aqueous [TeF5(OH)]²⁻ (octahedral, singlet) was studied in ωB97M-V/SMD//B3LYP-D4 with 12 explicit outer waters, where its total intrinsic atomic orbital charge on the outer waters equals -0.44 e.